Simulation summary

compound	space group	system	functional	remark	result
Rb2KInSb2	Ibam	-	r²SCAN+rVV10 shifted to the HSE06 gap	-	calculated onset above band gap 0.12 eV; onset of direct absorption at 10 per μm 1.81 eV; direct absorption at 589 nm 12 per μm; efficiency of an ideal solar cell 0.5 μm thick by direct absorption 29.7 %
MgAgZn	P6̄m2, hexagonal	-	DFT-r2SCAN	-	field gradient Vzz (Zn) 6.09 ×10²¹ V/m²; field gradient's asymmetry (Zn) 0.00; quadrupole coupling size (Zn) 18.0 MHz; highest NQR line (Zn) 5.39 MHz
K₄HgNp₃O₁₂	Im3̄m, cubic	-	r²SCAN+U	-	calculated band gap with spin-orbit coupling 1.42 eV
Hf₁₀Ga₃Sb₃	P6̄2m, hexagonal	121Sb Mössbauer parameters	DFT-r2SCAN	-	isomer shift against InSb (Sb) 2.47 mm/s; quadrupole coupling (Sb) 4.28 mm/s; field gradient Vzz (Sb) -9.77 ×10²¹ V/m²; field gradient's asymmetry (Sb) 0.95
Pa2S3	Pnma	-	DFT-r2SCAN	-	electrons per atom (filled shells, Pa 6d) 2.6; electrons per atom (filled shells, Pa 5f) 1.8; band centre from the Fermi level (filled shells, Pa 5f) -1.30 eV; electrons per atom (filled shells, S 3p) 4.3; band centre from the Fermi level (filled shells, S 3p) -4.67 eV
Sb₂OTe₂	C2/m, monoclinic	-	r²SCAN shifted to the HSE06 gap+SOC	-	refractive index at 589 nm (at 5° from a) 4.27; refractive index at 589 nm (along b) 5.28; refractive index at 589 nm (nearly perpendicular to the ab plane) 5.20
Sc₆IrAg₅	Immm, orthorhombic	-	DFT-r2SCAN	-	calculated band gap with spin-orbit coupling 0.00 eV
Zr4NiC3	P63/mmc	-	DFT-r2SCAN	-	unscreened plasma energy of free electrons 2.50 eV; least unscreened plasma energy over polarisations 1.93 eV; lowest plasmon 16.31 eV; plasmonic quality −ε1/ε2 at 633 nm 0.02; sunlight absorbed by an opaque piece 46 %; daylight through a 10 nm film 25 %
Ca₂MgIrO₆	P2₁/c, monoclinic	-	DFT-HSE06	-	calculated band gap 1.63 eV
Zr₃Co₂Sn₃	Cmcm, orthorhombic	-	DFT-r2SCAN	-	states at Fermi level with spin-orbit coupling 0.76 per eV per atom
LaNiIrSnP	P4/nmm	-	DFT-r2SCAN	-	colour CIELAB (L*) 73; colour CIELAB (a*) 3; colour CIELAB (b*) -3; colour CIELAB (C*) 4
La₂LuSi₂	P4/mbm, tetragonal	-	DFT-r2SCAN	-	colour CIELAB (L*) 76; colour CIELAB (a*) -4; colour CIELAB (b*) 5; colour CIELAB (C*) 6
BaAgCd₂F₈	P1̄, triclinic	-	r²SCAN shifted to the HSE06 gap	-	refractive index at long wavelengths 1.61; electronic permittivity 2.60; refractive index at 589 nm 1.64; birefringence at long wavelengths 0.112; birefringence at 589 nm 0.153; Abbe number 19
Ba₂Ni₃Ge₂	Pmma, orthorhombic	-	DFT-r2SCAN	-	reflectance (450 nm) 44 %; reflectance (550 nm) 48 %; reflectance (633 nm) 51 %; reflectance (650 nm) 52 %
ZnRhTeO₆	P3̄1c, trigonal	-	DFT-r2SCAN	-	mean spins with what they induce (Rh) 1 μB
ZrZnPN	R3̄m, rhombohedral	-	DFT-r2SCAN	-	mean electron effective mass 0.79 m_e
Co₃IrSe₈	C2/m, monoclinic	-	r²SCAN+rVV10	-	formation energy -0.30 eV/atom
RhZnGa4	I4/mcm	-	DFT-r2SCAN	-	resistivity times mean free path along worst axis 13.8 ×10⁻¹⁶ Ω m²
Nb₂MoSe₆	C2/m, monoclinic	-	r²SCAN+rVV10	-	mean interband ε2 from 800 to 2500 nm 10
TiMnCo₂	P4/mmm, tetragonal	-	DFT-r2SCAN	-	unscreened plasma energy of free electrons 3.43 eV; least unscreened plasma energy over polarisations 2.94 eV; lowest plasmon 15.72 eV; sunlight absorbed by an opaque piece 46 %; daylight through a 10 nm film 13 %; width of hyperbolic range 0.00 eV
MnFeAl4	P4/mmm	-	DFT-r2SCAN	metallic, and in good metals electrons carry most of the heat	bulk over shear modulus 1.28; longitudinal sound speed 7.21 km/s; transverse sound speed 4.46 km/s; mean sound speed 4.91 km/s; Debye temperature 617 K; minimum lattice thermal conductivity 1.6 W/(m K)
DyTiGe	P4/nmm, tetragonal	-	DFT-r2SCAN	-	permittivity at 633 nm (ε1) 10; permittivity at 633 nm (ε2) 18
K₂UNp₂S₆	C2/m, monoclinic	-	r²SCAN+rVV10 shifted to the HSE06 gap	-	refractive index at 589 nm (perpendicular to the ab plane) 2.08; refractive index at 589 nm (along b) 2.74; refractive index at 589 nm (along a) 3.08
Be₂MnI₈	C2/m, monoclinic	-	r²SCAN+U+rVV10	-	site moments (Mn) 4.26 μB